First-principles data

At the DFT (PBEsol) level, tetragonal La$_{11}$Au$_{12}$Bi$_{16}$Sb in P$\bar{4}$ shows a calculated band gap of 0.0 eV.

According to r2SCAN meta-GGA, the (100) surface plane of triclinic SmCuW$_{2}$O$_{8}$ in P$\bar{1}$ has a surface energy γ of 0.5 J/m2.

According to r2SCAN meta-GGA, Gd3Pt in Pnma has a modulus of rigidity (G) of 23 GPa and a Young's modulus (Y) of 60 GPa.

At the r2SCAN+U level, RbK₂CrO₄ in Fmm2 shows a mean atomic volume of 18 Å³/atom.

According to r2SCAN meta-GGA, ZrTiMo in Imma has a mean atomic volume of 18 Å³/atom.

At the r2SCAN+rVV10 level, the (100) surface of Zr3Si in P42/n shows an electron work function of 3.6 eV.

At the r2SCAN meta-GGA level, Zr5Pb3Ge in P63/mcm shows a B$_{0}$ of 109 GPa.

According to r2SCAN+rVV10, the (041) surface of Ag8In7TcTe8Se8 in C2 has a surface energy γ of 0.5 J/m2.

At the r2SCAN meta-GGA level, the (11$\bar{2}$1) surface plane of hexagonal NiPdAs in P$\bar{6}$2m shows a H$_{2}$O adsorption energy (r2SCAN) of -0.44 eV, a NH$_{3}$ adsorption energy (r2SCAN) of -0.87 eV and an adsorption energy of H$_{2}$O relative to that of NH$_{3}$ at the r²SCAN level of 0.43 eV.

At the r2SCAN meta-GGA level, the (112) surface plane of tetragonal Pd$_{5}$AlP in P4/mmm shows a surface energy γ of 1.5 J/m2.

According to r2SCAN meta-GGA, cubic Ag$_{3}$GeO$_{4}$ in P$\bar{4}$3n has a modulus of rigidity (G) of 21 GPa and a Young's modulus (Y) of 60 GPa.

According to the study of a defect (r2SCAN, against HSE06's band edges), substitutional Ni on the Ag site in monoclinic Ag$_{2}$CdSiTeS$_{3}$ in Cm has a formation energy of the defect with the Fermi level at mid-gap, under growth conditions that favour it of 0.68 eV.

At the r2SCAN meta-GGA level, orthorhombic Sc$_{2}$ZrO$_{5}$ in Pnma shows a mean atomic volume of 13 Å³/atom.

At the r2SCAN meta-GGA level, the (11$\bar{2}$0) surface plane of glaserite-type Rb$_{3}$NaRu$_{2}$O$_{8}$ shows a valence band maximum below the vacuum level of 4.5 eV.

At the r2SCAN meta-GGA level, hexagonal CoNiAs in P$\bar{6}$2m shows an E$_{f}$ of -0.1 eV/atom.

According to r2SCAN meta-GGA, LiPdAu2O4 in P42/mmc has a ρ$_{calc}$ of 9.71 g/cc, an energy above the convex hull of competing phases of 106 meV/atom, an atomization energy per atom of 3.59 eV/atom and a DOS at the Fermi level of 0.28 per eV per atom.